First-principles data

According to ωB97M-V with measured sublimation enthalpies, the reaction RhCl(PF3)2(g) + 1/3 Al(CH3)3(g) → Rh(s) + 1/3 AlCl3(g) + 2 PF3(g) + 1/2 C2H6(g) (remark: this method missed its lab check) has a reaction enthalpy at 298 K of -1.91 eV.
According to rev-vdW-DF2, an ordered monolayer of the phosphonic acid C11H25O3P (R-PO(OH)2 → RPO3H* + ½ H2, R = undecyl) on clean Cu(100) single-crystal surface (5.26 × 10¹⁴ molecules/cm², 2 per cell) (remark: this kind of calculation missed its lab check; a proton has passed between the heads, so the equation gives their average form) has a monolayer thickness (from the uncoated surface's top atom to the molecules', not counting H) of 16.0 Å.
According to HSE06, an O vacancy defect complexed with an O vacancy defect in hexagonal lanthana (charge -3, spin 3/2, on the O site with 4 La at a mean 2.39 Å and the O site with 4 La at a mean 2.39 Å, about C2h symmetry, nucleus: O with 4 La at 2.31 to 2.42 Å, 2.4 Å from the atom with the most spin, mean of 4 alike) (remark: the ground state is unsure) has an isotropic ¹⁷O hyperfine coupling a of -1.23 MHz, an axial ¹⁷O hyperfine coupling b (A∥ = a + 2b) of 1.07 MHz, a quadrupole coupling eQVzz/h of ¹⁷O of 1.15 MHz, a field-gradient asymmetry η of 0.68, a net spin on the atom (in its Voronoi cell) of 0.136 electrons and a net s spin on the atom (in its PAW sphere) of 0.001 electrons.
At the PBEsol on r2SCAN+rVV10 geometries level, a freestanding (10-10)-oriented film of wurtzite ZnO (P63mc, 6 cation layers thick) (2×1 supercell, 3 HF adsorbed on each surface per 34 Å² cell) (remark: not checked against measurements; sensitive to the arrangement of H) shows a magnitude of the difference between its faces' vacuum levels of 0.02 eV.
According to transition-state theory on optB88-vdW//r2SCAN+rVV10, the reaction O-H* + HfI4 → O-HfI3* + HI at a full inhibitor layer of bis(dimethylamino)dimethylsilane (bound by SiMe2(NMe2)2 + H* → SiC4H12N* + C2H7N; 2.1 per nm²) on amorphous SiO2 surface with an OH density of 4.1 nm⁻² (at a gas pressure of 10 Pa, in a 1.45 nm² simulation cell) (remark: not checked against measurements; one patch of a glass that a learned potential made; the slab has a lower form; with estimated vibrations) has a log10 of the net rate per site in s⁻¹, ignoring competing reactions (150 °C) of -0.6, a log10 of the net rate per site in s⁻¹, ignoring competing reactions (250 °C) of -0.8 and a log10 of the net rate per site in s⁻¹, ignoring competing reactions (350 °C) of -0.9.
At the r2SCAN level, a Zn atom (bonded to 3 O; to 4 O without the defect; 3.21 Å from the defect) at interstitial H (charge -1; as a hydroxyl; nearest metals Zn at 2.4 Å, Zn at 2.5 Å, Zn at 2.5 Å, Zn at 2.6 Å and Zn at 2.7 Å) in amorphous In-Zn-O with In:Zn = 1:5 (remark: not checked against measurements; a learned potential made the glass; metals trap two of the electrons, and in HSE06 such forms are almost never as stable as charge +1; includes a lasting rearrangement of the glass; without the cell's charged background, about 0.2 eV higher per unit of positive charge; with the core hole its sign may differ) shows an initial-state Zn 1s binding-energy shift (relative to its element's mean in the defect-free film) of 1.21 eV and an initial-state Zn 1s binding-energy shift (relative to the same atom without the defect) of 1.03 eV.
At the DD-PBE0 on HSE06 geometries level, a P substitutional on O in β-gallium(III) oxide in C2/m (charge 0, spin 1/2, on the O site with 3 Ga at a mean 1.91 Å, about Cs symmetry, nucleus: Ga with 6 O at 1.94 to 2.08 Å, 4.51 Å from the atom with the most spin, mean of 2 alike) (remark: this charge is never the stable one) shows a quadrupole coupling eQVzz/h of ⁶⁹Ga of 11.3 MHz and a net spin on the atom (in its Voronoi cell) of 0.003 electrons.
At the rev-vdW-DF2 level, MoHCp adsorbed on Si-terminated tetragonal MoSi2(112) shows a shortest bond from adsorbate Mo to surface Si of 2.56 Å, a shortest bond from adsorbate Mo to surface Mo of 3.22 Å, a shortest bond from adsorbate H to surface Mo of 1.92 Å, a longest Mo-C bond length within the adsorbate of 2.33 Å, a C-C bond length within the adsorbate of 1.43 Å and a Mo-H bond length within the adsorbate of 1.84 Å.
According to r2SCAN on HSE06 geometries, H at an interstitial site complexed with a B vacancy defect in h-boron nitride in P63/mmc (at the measured lattice, charge -1, spin 1/2, about C2v symmetry, nucleus: B with 3 N at 1.44 to 1.45 Å, 3.78 Å from the atom with the most spin, mean of 2 alike) (remark: in a test radical the isotropic part was over 25% off the all-electron value) has an isotropic ¹¹B hyperfine coupling a of 5.75 MHz and an axial ¹¹B hyperfine coupling b (A∥ = a + 2b) of 0.85 MHz.
According to PBE0-D3(BJ)//ωB97X-D3(BJ), the gas-phase dissociation AlMe(OH)2 → AlMe(OH) + OH (remark: not checked against measurements) has a bond dissociation energy at 0 K of 5.29 eV.
According to r2SCAN, a Ga atom (neighbours O at 1.84, 1.95, 2.02 and 2.06 Å; nearest metal Ga at 2.73 Å; 1.74 Å from the defect) with the most spin in its sphere at an O vacancy (charge +1; the missing O was bonded to 1 In and 2 Ga; nearest metals Ga at 1.7 Å, Ga at 1.8 Å, In at 2.5 Å, In at 3.5 Å and In at 3.8 Å) in amorphous In-Ga-O with In:Ga = 1:1 (remark: a learned potential made the glass; this form is never the stable one in HSE06) has a net s spin on the atom (in its PAW sphere) of 0.069 electrons, a net p spin on the atom (in its PAW sphere) of 0.083 electrons and a net d spin on the atom (in its PAW sphere) of 0.010 electrons.
According to r2SCAN+rVV10, the Ruddlesden–Popper (RP) compound Sr3Ti2O7 (I4/mmm film, (001) orientation, biaxial strain of +0.5%, a ≤ b along the ideal Ruddlesden-Popper axes) (remark: not checked against measurements; from finite fields, so perhaps 2-3% low) has an optical permittivity along a of 4.95, an optical permittivity along b of 4.95 and an optical permittivity along c of 4.80.
At the rev-vdW-DF2//r2SCAN+rVV10 level, AlCl3 on unpassivated GaN(10-10) (coverage 1.01 per nm², reacted: split into AlCl2 (on Ga and N) and Cl (on Ga), 1 Al-Cl bond opened) (remark: not checked against measurements; counts from the monomer, though the vapour can be largely dimers; other products may be lower) shows a reactive adsorption energy from the gas (negative if exothermic) of -3.20 eV.
At the rev-vdW-DF2 level, the reaction MoH2Cp2* + H* → MoHCp2* + H2* on Mo(111) (remark: the barrier may be far too high, as the path may not begin at the reactant's lowest pose) shows a Mo-H distance in the transition state (breaking bond) of 2.52 Å, a H-H distance in the transition state (forming bond) of 0.93 Å, a magnitude of the transition state's imaginary frequency (rigid slab) of 56 cm-1, a net Bader charge on the adsorbate in the transition state of -1.43 e and a zero-point correction to the forward barrier of -0.08 eV.
At the LDA level, In- and Nb-codoped o-Hf0.5Zr0.5O2 (Pca2₁), In at 12.5% and Nb at 12.5% of the cation sublattice (zero stress, one Hf12Zr12In4Nb4O64 SQS supercell, coherent switching path through the t-phase) (remark: not checked against measurements) shows a switching barrier of 48.4 meV per formula unit, an energy of the reversed state relative to the start, with the dopants left in place of -1.0 meV per formula unit and a spontaneous polarization (half the charge switched along c) of 56.4 μC/cm².
At the r2SCAN + a Boltzmann size-effect model level, CuNiSb2 in P-3m1 ((11-20) single crystal, transport along [0001], fully diffuse surface scattering (p = 0)) (remark: not checked against measurements; its bulk resistivity comes from a calculation that missed its lab check) shows a thin-film resistivity at 295 K (5 nm thick) of 31.4 μΩ cm, a thin-film resistivity at 295 K (10 nm thick) of 22.8 μΩ cm and a thin-film resistivity at 295 K (20 nm thick) of 18.0 μΩ cm.
According to harmonic transition-state theory on rev-vdW-DF2, CCN(a) → C2(a) + N(a) on CoSi(100)-Co/Si (remark: this method missed its lab check on barriers) has a log10 of the forward rate constant in s⁻¹ (200 °C) of -1.5, a log10 of the forward rate constant in s⁻¹ (300 °C) of 0.9, a log10 of the forward rate constant in s⁻¹ (400 °C) of 2.6 and a log10 of the backward rate constant in s⁻¹ (300 °C, per site at unit coverages) of 5.3.
At the transition-state theory on r2SCAN+rVV10 level, the reaction Si-C + HF → Si-F + H-C of one molecule with one Si-C bond in amorphous SiOCN with 11 at.% H (Si40O40N18C10H14 model) (attack at the Si of one SiO1C3 unit, 1.84 Å bond taken as typical, leaving C attached to 2 H and 2 Si at 105°, 109° and 114° to this bond) (remark: not checked against measurements; the glass is a bond-switching model; may be several orders of magnitude too high; no tunnelling or back reaction) shows a log10 of the rate constant in s⁻¹ (once the molecule is beside the bond, 25 °C) of -1.9 and a log10 of the rate per bond in s⁻¹ (in equilibrium with the gas at 1 bar, 25 °C) of -19.5.
At the r2SCAN with semicore states level, the 42 In atoms in a-In–Ga–Zn–O with cation ratio In:Ga:Zn = 3:1:1 (quenched, defect-free, sample ID 1) (remark: such values missed their lab check, which had only other elements; a learned potential made the glass) shows a mean size of the quadrupole coupling C_Q of ¹¹⁵In (over all) of 202 MHz, a mean size of the quadrupole coupling C_Q of ¹¹⁵In (over the 21 bonded to 5 O) of 199 MHz and a mean size of the quadrupole coupling C_Q of ¹¹⁵In (over the 20 bonded to 6 O) of 198 MHz.
At the r2SCAN+rVV10 level, a wurtzite-phase Al0.67Sc0.33N(0001) layer between two platinum (111) contacts held at the same potential (10-cation-plane alloy film, zigzag-chain minority-cation order, Pt (fcc) strained to match, abrupt contacts, single-domain state, planes indexed from the contact P points away from) (remark: not checked against measurements) shows a mean cation Bader charge in cation plane 7 of 2.23 e, a mean cation Bader charge in cation plane 8 of 2.23 e, a mean cation Bader charge in cation plane 9 of 2.23 e and a mean cation Bader charge in cation plane 10 of 2.19 e.
At the HSE06-D3(BJ)//r2SCAN+rVV10 level, the reaction O-H* + HfCp(NMe2)3 → O-Hf(C5H5)(NMe2)2* + HNMe2 (HfCp(NMe2)3 = (cyclopentadienyl)tris(dimethylamido)hafnium) at a full inhibitor layer of ethanethiol (bound by EtSH + OH* → C2H5S* + H2O; 3.3 per nm²) on amorphous HfO2 surface with an OH density of 6.7 nm⁻² (surface cell area 1.19 nm²) (remark: not checked against measurements; a surface atom is drawn up, over an unknown barrier; one patch of a glass that a learned potential made) shows a reaction energy (from the separated reactants to the adsorbed products) of -1.31 eV and a reaction energy (from the separated reactants to the separated products) of -1.22 eV.
According to optB88-vdW//rev-vdW-DF2, an adlayer of atomic Si on Si-terminated IrSi(011) (axes b < a < c) (supercell area of 1.57 nm²) (remark: not checked against measurements; at best metastable in rev-vdW-DF2) has a mean formation energy per adsorbate (15.3 per nm², against SiH4(g) and H2(g)) of -0.22 eV and a mean formation energy per adsorbate (17.8 per nm², against SiH4(g) and H2(g)) of -0.03 eV.
At the transition-state theory on r2SCAN+rVV10 level, the reaction [C4H7O]* + Hf(MeCp)2Me(OMe) → Me* + [C4H7O]Hf(MeCp)2(OMe)* (Hf(MeCp)2Me(OMe) = methoxo(methyl)bis(methylcyclopentadienyl)hafnium) at a full inhibitor layer of butanal (bound by butanal → C4H7O* + ½ H2; 4.0 per nm²) on bare W(110) (1.48 nm² cell, gas at 10 Pa) (remark: not checked against measurements; from a constrained structure, not a true saddle; with estimated vibrations) shows a log10 of the prefactor of the reaction from the adsorbed state in s⁻¹ (250 °C) of 9.7 and a log10 of the rate constant of the reaction from the adsorbed state in s⁻¹ (250 °C) of -12.1.
At the r2SCAN level, a Zn atom (bonded to 4 O; 3.83 Å from the defect) at an O vacancy holding one H (charge -1; as H on metal; the missing O was bonded to 1 In and 3 Zn; nearest metals Zn at 1.5 Å, Zn at 1.8 Å, In at 2.0 Å, Zn at 2.5 Å and Zn at 3.1 Å) in amorphous In-Zn-O with In:Zn = 1:3 (remark: such values missed their lab check; a learned potential made the glass; it may ionize in a larger cell; metals trap two of the electrons, and in HSE06 such forms are almost never as stable as charge +1) shows a quadrupole coupling C_Q of ⁶⁷Zn of 14.9 MHz and a field-gradient asymmetry η of 0.38.